Calculated properties

1. ordered W0.5Mo0.5Te2 (P-6m2), at 1 GPa: rev-vdW-DF2 volumetric strain -2.572 %
2. MgSnSTe (R3m): r2SCAN+rVV10 unit-cell parameter a 4.099 Å, c-axis lattice parameter 20.99 Å, theoretical density 4.936 g/cm³, avg. NN distance rNN 2.798 Å, minimum first-shell coordination distance d_min of Te 3.021 Å, longest Te–X distance (X = first-shell neighbor) 3.140 Å